First-principles data

formula, symmetry, system, method, remark, specific surface energy [J/m^2]
(0 0 1)-oriented rutile tin(IV) oxide surface, -, 8.0 Å film, revPBE+D3(BJ), -, 2.22
(0 1 0)-oriented zinc tungsten oxide surface, No. 13, 11.6 Å film, DFT-PBEsol, doubtful: it includes the strain energy of another functional's geometry, 0.40
GeTe, P63/mmc, "(10-10) surface, 18.4 Å film", SevenNet-0 (machine-learned potential), -, 0.21
(0 1 0)-oriented In2Mg surface, No. 12, 4.3 Å film, r2SCAN+D3(BJ), doubtful: it includes the strain energy of another functional's geometry, 0.79
(1 0 0)-oriented Ga2InN3 surface, No. 36, 5.0 Å film, DFT-PBEsol, -, 1.80
(11-20)-oriented CHfNNb surface, No. 160, 8.0 Å film, MACE-MPA-0 (machine-learned potential), -, 2.54
TiPtNiAl3, Amm2, "(010) surface, 3.9 Å film", DFT-PBE, doubtful: it includes the strain energy of another functional's geometry, 1.73
FeCoNi, P3m1, "(11-20) surface, 6.1 Å film", EAM (force field), -, 2.03
(1 0 0)-oriented LaNiSi surface, No. 109, 4.2 Å film, PET-OMat-S (machine-learned potential), -, 1.12
(1 1 0)-oriented LiN3Si2 surface, No. 36, 9.2 Å film, DFT-PBEsol, doubtful: it includes the strain energy of another functional's geometry, 1.77
(11-20)-oriented CdSeTeZn surface, No. 156, 6.5 Å film, PBE+D3(BJ), doubtful: it includes the strain energy of another functional's geometry, 0.32
(0 0 1)-oriented δ′-dititanium nitride surface, -, 4.4 Å film, SevenNet-0 (machine-learned potential), -, 1.76
(11-20)-oriented Ge4SeSnTe4 surface, No. 160, 8.4 Å film, PET-MAD-S 1.6 (machine-learned potential), -, 0.28
CsI, Fm-3m, "(001) surface, 15.6 Å film", r2SCAN+D4, doubtful: it includes the strain energy of another functional's geometry, 0.10
HfTiSi2, Pmc21, "(010) surface, 10.3 Å film", r2SCAN+SOC, doubtful: it includes the strain energy of another functional's geometry, 2.53
(0001)-oriented AlRh3 surface, No. 194, 8.6 Å film, DFT-r2SCAN, -, 2.01
(1 0 0)-oriented CaNi2Si2 surface, No. 139, 6.0 Å film, DFT (LDA), -, 1.70
(0 0 1)-oriented Ge2O6Ti surface, No. 5, 17.3 Å film, LAK, doubtful: it includes the strain energy of another functional's geometry, 0.93
InGa4As3Sb2, Cm, "(010) surface, 6.3 Å film", DFT-PBEsol, -, 0.61
(1 0 0)-oriented HfO6SnSr2 surface, No. 87, 5.7 Å film, MACE-MPA-0+D3(BJ) (machine-learned potential), -, 1.36
Cs2Ni3Se4, Fmmm, "(110) surface, 10.8 Å film", PET-OMat-S (machine-learned potential), -, 0.56
GeZrO4, Cmmm, "(100) surface, 9.8 Å film", MACE-MPA-0+D3(BJ) (machine-learned potential), -, 1.12
(0 1 0)-oriented CN2Zr3 surface, No. 71, 6.9 Å film, optB88-vdW, doubtful: it includes the strain energy of another functional's geometry, 1.79
(0 1 0)-oriented Mo3N4Ta surface, No. 12, 7.2 Å film, PET-OMat-S (machine-learned potential), -, 2.22
(1 0 0)-oriented CGeSi2 surface, No. 31, 8.5 Å film, PBE+D3(BJ), doubtful: it includes the strain energy of another functional's geometry, 1.30
(0 1 0)-oriented oP10-iron tetraboride surface, -, 7.9 Å film, MACE-MPA-0 (machine-learned potential), -, 3.09
(0 0 1)-oriented AgGeZr surface, No. 139, 14.3 Å film, MACE-MPA-0 (machine-learned potential), -, 1.42
(0 1 0)-oriented SSb2SeTe surface, No. 11, 4.1 Å film, DFT-PBEsol, -, 0.20
(11-20)-oriented AsBiNi2 surface, No. 187, 3.8 Å film, DFT-r2SCAN, -, 0.48
(11-20)-oriented CoMoNiSi3 surface, No. 160, 7.5 Å film, PET-OMat-S (machine-learned potential), -, 1.79
(1 1 0)-oriented NbTa surface, No. 221, 11.6 Å film, RPBE, doubtful: it includes the strain energy of another functional's geometry, 2.07
(1 0 0)-oriented iridium ditelluride surface, No. 12, 10.0 Å film, DFT-PBEsol, -, 0.71